At the LMBJ level, HgCd₃S₂Te₂ (Pm) shows a me* of 0.15 m_0.

At the EV93 level, the potassium silver gold telluride K₂AgAuTe₂ (C2/m) shows a me* of 0.42 m_0.

According to rVV10, C₁₂H₁₂N₂Te₂ (P-1) (at a pressure of 6 GPa) (remark: doubtful: the cell isn't fully relaxed) has a me* of 0.58 m_0.

At the HSE06 level, PbInTlCaCl₆ (R3) (lattice fixed to that of CaTlInPbBr₆) shows a me* of 0.72 m_0.

At the HSE06 level, the rubidium lithium indium hydride Rb₂LiInH₆ (Fm-3m) shows a me* of 0.40 m_0.

At the r2SCAN+rVV10 level, C₁₀H₈Br₂I₂N₂Pd (P-1) (remark: doubtful) shows a me* of 3.10 m_0.

At the LDA level, the scandium aluminum nitride ScAl₄N₅ (Immm) ((001) biaxial strain, ε = -3.6%) shows a me* of 0.46 m_0.

According to HSE06, dimagnesium carbide (Mg₂C) (Fm-3m) has a me* of 0.26 m_0.

At the r2SCAN+D3(BJ)-ATM level, C₄H₁₂F₄O₂Se₂Sn₂ (P-1) (uniaxial [100] strain of +2.4%, laterally clamped) shows a me* of 1.81 m_0.

At the PBEsol level, Ag₃ScAs₂O₈ (C2/m) ((100) biaxial strain, ε = +0.8%) shows a me* of 0.36 m_0.

At the HSE06 level, the silver vanadium telluride Ag₃VTe₄ (P-43m) (remark: doubtful) shows a me* of 4.02 m_0.

At the r2SCAN level, KCN₅O₂ (Cc) (ε_biax = -1.5% in the (001) plane, all other strains zero) (remark: doubtful) shows a me* of 5.09 m_0.

At the rev-vdW-DF2 level, Ac₂SiBr₂ (P-3m1) shows a me* of 0.28 m_0.

At the r2SCAN+rVV10 level, Mo₃S₅Se (R3) shows a me* of 0.69 m_0.

According to PBEsol, Sc₂Se₂Te (Immm) ((001) biaxial strain, ε = +0.5%) (remark: doubtful) has a me* of 0.42 m_0.

According to TASK, methane (CH₄) (I-43m) has a me* of 0.65 m_0.